At the revPBE level, KNbO3 in Amm2 (started as Pm) shows a calculated band gap of 2.2 eV.

According to SCAN, WTaN2 in P3m1 (on the lattice of WMoN2) has a calculated band gap of 0.0 eV.

According to PBE0@PBE, SrO in P63/mmc (started as P63/mmc) has a calculated band gap of 5.5 eV. Experimentally, SrO (NaCl type, Fm-3m) has a band gap of 6.0 eV (approximate).

According to SCAN, CdSiAs2 in Aem2 (on the lattice of CdGeAs2) has a calculated band gap of 0.0 eV. Measurements on unstrained CdSiAs2 (chalcopyrite, I-42d) find a band gap of 1.55 eV (298 K, direct).

At the DFT-LDA level, LaYTa2O8 in C2 shows a calculated band gap of 3.9 eV.

According to DFT (PBE), Ta3SnS6 in P63/mcm (-2% biaxial strain in the (11-20) plane) has a calculated band gap of 0.0 eV.

At the r2SCAN+D3(BJ) level, BiSbSeTe2 in Cm shows a calculated band gap of 0.4 eV.

At the DFT (PBE) level, Zr2TiNiSi4 in Pm (-4.5% biaxial strain in the (100) plane, other dimensions held) shows a calculated band gap of 0.0 eV.

At the GW (G₀W₀@PBE) level, GeS in R3m shows a calculated band gap of 0.6 eV. When GeS (Pnma) is measured, the band gap is 1.8 eV (300 K).

At the PBEsol+D3 level, WZ AlAs shows a calculated band gap of 1.7 eV. When AlAs (F-43m) is measured, the band gap is 2.2 eV (0 K).

At the DFT (PBE) level, MgZnTe2 in P3m1 (+0.8% biaxial strain in the (0001) plane) shows a calculated band gap of 1.3 eV.

According to DFT-LDA, Na2H2OS in Pm (+0.8% uniaxial strain along [001]) has a calculated band gap of 2.8 eV.